- (11$\bar{2}$0) Hg1 Mg2 Te4 Zn1 surface (P3m1, No. 156), 11.2 Å film: AM05 electron affinity 3.49 eV
- (001) Mg1 Zn2 surface (C2/c, No. 15), 9.6 Å film: DFT-LDA work function 3.92 eV
- In9 Zr2 (P$\bar{3}$, No. 147), neutral V$_{In}$ (11-fold site), 33-atom cell: HSE density of states within about 0.4 eV of the Fermi level 0.341 states/eV per atom
- Au7 Bi1 (Fm$\bar{3}$m, No. 225), neutral H$_{i}$, 32-atom cell, Au-rich: r²SCAN+rVV10 formation energy 0.74 eV
- Ag6 Au1 Pd1 (P$\bar{6}$m2, No. 187): HISS density of states within about 0.4 eV of the Fermi level 0.205 states/eV per atom
- Au4 Mn1 Ni6 Pd1 (Pmm2, No. 25): GGA-PBEsol volume 13.3 Å³/atom
- Ba2 S8 Sn3 (C2/m, No. 12), Br$_{S}$ (site 2 of 3), 1 in 16: PBEsol+D3 (remark: doubtful: it includes the strain energy of another functional's geometry) substitution energy -0.55 eV
- Sr2BiI, (11-20) film, about 10 Å thick (on the ordered crystal's own axes), with Sb for the outermost Bi: r²SCAN calculated band gap 1.37 eV